Simulation summary

transition-state theory on optB88-vdW//r²SCAN+rVV10 gives the reaction [C2H2N3]* + HfCp(NMe2)3 → NMe2* + [C2H2N3]Hf(C5H5)(NMe2)2* (HfCp(NMe2)3 = (cyclopentadienyl)tris(dimethylamido)hafnium) at a full inhibitor layer of 1,2,4-triazole (bound by triazole + OH* → C2H2N3* + H2O; 4.2 per nm²), less one molecule per cell, on amorphous HfO2 with 6.7 OH/nm² (1.19 nm² cell, gas at 10 Pa) (remark: not checked against measurements; an unconfirmed saddle; one patch of a glass that a learned potential made; with estimated vibrations) a common logarithm of the forward reaction rate coefficient (per second, from the adsorbed state) at 250 °C of -5.4.